DFT results

PBEsol run on Cs4RuO4 (C2/m) (remark: doubtful: the gap is so narrow that the bands may be inverted) finished: average electron effective mass = 2.92 m_0
HSE06 run on KBaAs (P-62m), on the lattice of KBaSb finished: average electron effective mass = 0.14 m_0
optB86b-vdW run on C7H10NO5P (P-1), at 2 GPa finished: average electron effective mass = 2.42 m_0
HSE06+D3 run on Hf4SnS9Se (P3m1) finished: average electron effective mass = 0.54 m_0